Computed values

compound; case; method; remark; thermodynamic charge-state transition energy (+1/-1) from the valence band top of InP [eV]
DB_In (back bonds to 2 P + 1 O) near the Al2O3/InP interface on the In-terminated (001) face of InP; 0.3 Å from interface 2 on the InP side, bottom cation-terminated InP(001) surface in contact with Al2O3; TASK; "one site in one model; the defect moves or rebonds away from this site; the same calculation in HSE06 failed its lab check on Si and SiC"; 1.46